Calculated properties

alpha-quartz SiO2, Re(Si) defect, charge +2, spin 1/2, about C2 symmetry, nucleus: O with 1 Si at 1.72 Å and 1 Re at 1.77 Å, 1.77 Å from the atom with the most spin, mean of 2 alike | r²SCAN on HSE06 geometries | ¹⁷O NQCC: -3.99 MHz | Voronoi spin population of the atom: 0.070 electrons
hydroxylated monoclinic HfO2(-111), with 2.3 terminal OH and 2.3 bridging OH per nm², C atom (bonded to 2 F, and to O and Hf of the surface) of intact adsorbed CF2, coverage 0.76 per nm² | r²SCAN on r²SCAN+rVV10 geometries (remark: at best metastable, as a reacted form is lower; a bond of the surface opens) | Bader effective charge of carbon in the ground state: 1.28 e | QTAIM charge of C in the presence of the core hole, including the hole's charge: 0.66 e | adsorbate Bader electron gain in the core-hole state (overstates charge transfer): 0.85